First-principles data

Formula & Symmetry & System & Method & Remark & Surface energy γ [J/m2] \\
\hline
(001)-oriented orthorhombic Mo$_8$WNb$_3$ surface & Immm, no. 71 & 9.5 Å thick layer & r2SCAN+SOC & doubtful: it includes the strain energy of another functional's geometry & 3.61 \\
(110)-oriented B2 RuTi surface & Pm$\bar{3}$m, no. 221 & 10.8 Å thick layer & LDA & doubtful: it includes the strain energy of another functional's geometry & 3.09 \\
Ir & P63/mmc & (0001) surface, 6.6 Å film & HSE & doubtful: it includes the strain energy of another functional's geometry & 2.85 \\
(110)-oriented tetragonal CdBeO$_2$ surface & I$\bar{4}$2d, no. 122 & 6.5 Å thick layer & r²SCAN & - & 1.08 \\
(110)-oriented tetragonal Ni$_2$La$_2$O$_5$ surface & P4$_2$/m, no. 84 & 9.3 Å thick layer & HSE & - & 1.24 \\
(110)-oriented cubic ZnRhSb surface & F$\bar{4}$3m, no. 216 & 17.1 Å thick layer & r²SCAN & - & 1.01 \\
(10$\bar{1}$0)-oriented hexagonal Sr$_6$SiSn$_2$ surface & P$\bar{6}$2m, no. 189 & 14.9 Å thick layer & GGA-PBEsol & - & 0.64 \\
(010)-oriented orthorhombic Nb$_2$Ta surface & Cmmm, no. 65 & 13.9 Å thick layer & HSE & doubtful: it includes the strain energy of another functional's geometry & 2.49 \\
(110)-oriented orthorhombic PtZr$_3$N surface & Cmcm, no. 63 & 9.6 Å thick layer & r²SCAN & - & 2.05 \\
(110)-oriented cubic LuRbFr$_2$F$_6$ surface & Fm$\bar{3}$m, no. 225 & 10.2 Å thick layer & GGA-PBEsol & - & 0.25 \\
(010)-oriented orthorhombic CN surface & Pnnm, no. 58 & 10.6 Å thick layer & BLYP+D3(BJ) & doubtful: it includes the strain energy of another functional's geometry & 2.34 \\
(110)-oriented cubic ZnCuLaMg surface & F$\bar{4}$3m, no. 216 & 12.2 Å thick layer & r²SCAN & - & 0.98 \\
(110)-oriented tetragonal germanium telluride surface & P4/m, no. 83 & 13.8 Å thick layer & vdW-DF3-opt2 & - & 0.30 \\
(100)-oriented orthorhombic PdMgSr surface & Pnma, no. 62 & 7.5 Å thick layer & r²SCAN & - & 0.86 \\
(010)-oriented orthorhombic ordered W$_{0.5}$Mo$_{0.5}$GeSi surface & Amm2, no. 38 & 6.9 Å thick layer & N12 & doubtful: it includes the strain energy of another functional's geometry & 2.33 \\
Tl2Cu2HfS4 & C2/m & (010) surface, 5.6 Å film & N12 & doubtful: it includes the strain energy of another functional's geometry & 0.37 \\